| compound | symmetry | system | theory | computed Eg^dir [eV] |
|---|---|---|---|---|
| Ga2 Si1 Te1 | I-42d, #122 | +1% axial strain in the [001] direction | mTASK | 1.911 |